First-principles data

A neutral Sb-site vacancy (site 2 of 2) in monoclinic Ga<sub>7</sub>As<sub>5</sub>Sb<sub>2</sub> (Cm, No. 8) (42 atoms/cell) was studied in DFT (r2SCAN), where its average outward relaxation of the first-neighbor shell around the defect equals -0.321 Å and its maximum displacement of a host atom from its unrelaxed position equals 0.849 Å.

tetragonal BaCrS<sub>2</sub> (P4/nmm, No. 129) was studied in hybrid DFT (HSE06), where its largest atomic spin magnetic moment equals 3.410 μB.

Ca4Zn3Sn (R-3m) was studied in hybrid DFT (HSE06) (remark: doubtful: it includes the strain energy of another functional's geometry), where its formation energy equals -0.32 eV atom⁻¹.

Within HSE06+D3(BJ), monoclinic Ga<sub>4</sub>Se<sub>3</sub>S (Cm, No. 8) is found to have a VRH shear modulus G of 24.40 GPa, a VRH Young's modulus of 60.30 GPa, a GaSe–GaS mixing energy (R3m endmembers as reference) of 5.337 meV per atom and a Voigt-Reuss-Hill Poisson ratio ν<sub>VRH</sub> of 0.236.

Within EAM (force field), CoCu2Al4 (R-3m) (remark: doubtful: it relaxed to a cell whose proportions differ from the given one's by over 8%) is found to have a bulk modulus K of 96 GPa.

Within MS0, trigonal HfTaSSe<sub>3</sub> (P3m1, No. 156) is found to have a density of states within about 0.4 eV of the Fermi energy of 0.346 states/eV per atom.

Within hybrid DFT (HSE06), Sn substituting for Bi in CaMg2AsBi (P3m1) (1 in 9) is found to have a theoretical widest band gap in the vicinity of the Fermi level of 0.934 eV and a theoretical energy of the lowest unoccupied state relative to the highest occupied state of 0.000 eV.

Within r2SCAN+SOC, Sn substituting for In (site 2 of 2) in La9In3O2 (P-3m1) (1 in 6) is found to have a density of states within about 0.4 eV of the Fermi energy of 0.907 states/eV per atom.

cubic ZnCuAl<sub>4</sub>O<sub>8</sub> (F-43m, No. 216) was studied in r2SCAN+D3(BJ), where its density of states within about 0.4 eV of the Fermi energy equals 0.222 states/eV per atom, its near-E<sub>F</sub> spin polarization equals -97.96 % and its largest atomic spin magnetic moment equals 0.649 μB.

the tetragonal Fe<sub>5</sub>Co<sub>3</sub>Pd<sub>2</sub> (101) surface (P4/mmm, No. 123) (d<sub>slab</sub> = 5.4 Å) was studied in DFT (r2SCAN), where its density of states within about 0.2 eV of the Fermi energy equals 0.531 states/eV per atom and its near-E<sub>F</sub> spin polarization equals -50.10 %.

Within rMS-RPBEl, CaPtGa2 (Cmcm) is found to have a density of states within about 0.2 eV of the Fermi energy of 0.403 states/eV per atom.

Within DFT (r2SCAN), trigonal Ti<sub>2</sub>SnO<sub>6</sub> (P-31m, No. 162) is found to have a unit cell dimension a of 5.012 Å and a unit cell dimension c of 4.449 Å.

The (100) surface of MgAg2TiS4 (I-4) (11.3 Å film) was studied in hybrid DFT (HSE06), where its surface energy per unit area equals 0.44 J/m².

Within DFT (PBEsol), CoMn2TiO6 (R3) (remark: doubtful: the moment doesn't fit the electron count, so bands are partly filled on this k-mesh) is found to have a largest atomic spin magnetic moment of 3.548 μB.

Be on the Ga site in tetragonal Ga<sub>2</sub>S<sub>2</sub>Te (I4<sub>1</sub>md, No. 109) (site fraction 1/16) was studied in HISS, where its theoretical widest band gap in the vicinity of the Fermi level equals 2.415 eV, its theoretical energy of the lowest unoccupied state relative to the highest occupied state equals 0.874 eV, its net spin magnetisation per cell equals 1 μB and its largest atomic spin magnetic moment equals 0.464 μB.

Within DFT (LDA), tetragonal TaNb<sub>2</sub>Mo<sub>3</sub> (P4/mmm, No. 123) (remark: doubtful: it includes the strain energy of another functional's geometry) is found to have a formation energy of -0.14 eV atom⁻¹.

A neutral Ba-site vacancy (next to 4 Cu and 8 Sn) in orthorhombic Ba<sub>2</sub>CuSn<sub>3</sub> (Fmmm, No. 69) (24 atoms/cell) was studied in DFT (r2SCAN), where its average outward relaxation of the first-neighbor shell around the defect equals 0.011 Å and its maximum displacement of a host atom from its unrelaxed position equals 0.116 Å.

Within DFT (r2SCAN), the tetragonal Mg<sub>2</sub>Au<sub>3</sub>Bi (110) surface (P4/mmm, No. 123) (d<sub>slab</sub> = 9.4 Å) is found to have a mean nearest-neighbor separation of 2.812 Å, a slab thickness between the outermost nuclei of 7.188 Å and a shortest interatomic distance d<sub>min</sub> of 2.728 Å.

orthorhombic Nb<sub>6</sub>Ta<sub>3</sub>Mo<sub>2</sub>Ti (Immm, No. 71) was studied in MACE-MPA-0 (machine-learned potential), where its bulk modulus K equals 184 GPa.

Bi on the Cu site in roquesite (CuInS<sub>2</sub>) (site fraction 1/8) was studied in DFT (r2SCAN), where its unit cell dimension a equals 5.570 Å, its unit cell dimension c equals 11.40 Å, its mean dopant-site bond length (CN = 4) equals 2.790 Å and its volume change per atom equals 4.197 %.

monoclinic Ag<sub>3</sub>PdZn<sub>2</sub>Si<sub>4</sub> (C2, No. 5) was studied in DFT (r2SCAN), where its density of states within about 0.4 eV of the Fermi energy equals 0.290 states/eV per atom.

monoclinic H<sub>4</sub>CoO<sub>2</sub>Br<sub>2</sub> (C2/m, No. 12) was studied in PBEsol+DMFT, where its largest long-lived d-shell local moment in the paramagnetic state equals 2.856 μB and its largest instantaneous d-shell moment m<sub>inst</sub> equals 2.882 μB.

the tetragonal Ti<sub>2</sub>Bi (100) surface (I4/mmm, No. 139) (d<sub>slab</sub> = 6.1 Å) was studied in DFT (r2SCAN), where its density of states within about 0.2 eV of the Fermi energy equals 1.440 states/eV per atom.

the tetragonal La<sub>4</sub>YGa<sub>5</sub> (110) surface (P4/mmm, No. 123) (d<sub>slab</sub> = 10.3 Å) was studied in DFT (r2SCAN), where its work function Φ equals 2.87 eV.